First-principles data

compound & symmetry & system & functional & remark & result \\
\hline
Ni3 Si1 & Pm-3m & vacancy-assisted Hf migration, initial configuration Hf on Ni site plus V(Ni), ground-state pair has Hf shifted to the Si site & PBEsol on r2SCAN geometries & not checked against measurements; an upper bound; activation energies built on it missed their lab check & activation energy for migration in three dimensions 1.31 eV; energy of the highest solute–vacancy exchange transition state above the lowest-energy solute–vacancy pair 0.14 eV \\
Nb1 Si2 & P6_222 & vacancy-assisted Cr migration, substitutional on the Nb site, paired with V_Nb & r²SCAN & not checked against measurements; an upper bound; activation energies built on it missed their lab check & energy barrier for migration parallel to [010] 4.94 eV; upper bound on the barrier to 3D long-range migration, Em 5.02 eV; energy of the highest solute–vacancy exchange transition state above the lowest-energy solute–vacancy pair 4.62 eV \\
NbAl3 & I4/mmm & Y migration by the vacancy mechanism, on Al's site, paired with a vacancy of Al & optB86b-vdW on r2SCAN geometries & not checked against measurements; activation energies built on it missed their lab check & migration barrier within the (001) plane 1.61 eV; upper bound on the barrier to 3D long-range migration, Em 2.22 eV; energy of the highest solute–vacancy exchange transition state above the lowest-energy solute–vacancy pair 1.61 eV \\
Si2 Zr1 & Cmcm & vacancy-assisted Zn migration, Si-site substitution with a V_Si partner, c < a < b setting & optB86b-vdW on r2SCAN geometries & not checked against measurements; activation energies built on it missed their lab check & energy barrier for migration parallel to [001] 1.26 eV; in-plane (010) migration barrier, upper bound 1.35 eV; upper bound on the barrier to 3D long-range migration, Em 1.77 eV; energy of the highest solute–vacancy exchange transition state above the lowest-energy solute–vacancy pair 1.26 eV \\
diffusion of the interstitial O along the coincidence interface of tetragonal WSi2(110) with Ti-terminated TiN(111) & - & 4:9 surface unit cells, twist angle 0.2°, in-plane strain in TiN of 1.2% and 0.4% & RPBE & the same calculation in r2SCAN missed its lab check; an idealized interface & barrier height for diffusive migration along [-111] 1.55 eV; migration energy barrier for the in-plane direction perpendicular to [-111] 1.55 eV; lowest-direction migration energy relative to bulk 0.67 eV; migration barrier in the easiest direction minus the bulk's, plus the segregation energy -2.91 eV \\
C1 Zr1 & Fm-3m & Li_i diffusion & r²SCAN & not checked against measurements & activation energy for migration in three dimensions 1.45 eV; highest saddle-point energy along the Li diffusion path relative to bulk Li 4.58 eV \\
bixbyite Y2O3 & - & Al_i diffusion, path: the lowest for long-range travel, charge +1 & GGA-PBEsol & not checked against measurements & activation energy for migration 0.84 eV \\
diffusion of the B interstitial or interstitialcy along the Σ5 (310)[001] symmetric tilt grain boundary in diamond-cubic Si & - & charge state q = +1 & r²SCAN & not checked against measurements; no finite-size charge correction & barrier height for diffusive migration along [001] 0.86 eV; barrier height for diffusive migration along [1-30] 0.81 eV; lowest-direction migration energy relative to bulk 0.07 eV \\